First-principles data

NH<sub>3</sub> on Si<sub>0.5</sub>Ge<sub>0.5</sub>(100) where every dimer has OH on its Si atom and H on its Ge atom, these alternating sides along the row, non-dissociative adsorption, θ = 0.82 nm⁻² by RPBE-D3//r2SCAN+rVV10 (remark: not checked against measurements; one random arrangement of the alloy) => ΔE<sub>ads</sub> (negative means binding) -0.64 eV
gas-phase dissociative ionization e⁻ + TaCl4(OPh) → TaCl4 + OPh⁺ + 2 e⁻ by ωB97M-V//ωB97X-D3(BJ) (remark: not checked against measurements) => thermochemical reaction threshold ΔE(0 K) 11.73 eV
gaseous ZnC4H12N2, the monomer of Zn4(C2H7N2)4(Et)4 (C2H7N2 has SMILES CN(C)[NH-]), from the crystal with space group P21/c, 4 formula units per primitive cell by rev-vdW-DF2 => total dipole moment μ<sub>tot</sub> 0.54 D
fluorinated (-111)-oriented slab of monoclinic HfO<sub>2</sub> with 18.3 × 10¹⁴ fluorine atoms per cm², reaction Hf(NMe2)* + F* + HNMe2(g) → Hf(NMe2)2* + HF(g) at a top Hf atom (originally bonded to already come out onto the surface, 6.3 Å from its site, and has 6 F), reconstructed surface, 1.31 nm² cell by r2SCAN+rVV10 (remark: not checked against measurements; the surface has many rebuilt forms, and lower ones may exist; the surface is metastable, as it has a lower form) => energy of reaction for ligand uptake 1.13 eV